When C6H5AgN2O2S (P21/c) is calculated with r2SCAN+rVV10, the number of electrons in occupied 2p states per N atom is 3.3, the occupied N 2p band centre relative to the VBM is -4.42 eV, the number of electrons in occupied 1s states per H atom is 0.6, the occupied H 1s band centre relative to the VBM is -6.07 eV, the number of electrons in occupied 3p states per S atom is 3.8 and the occupied S 3p band centre relative to the VBM is -3.70 eV.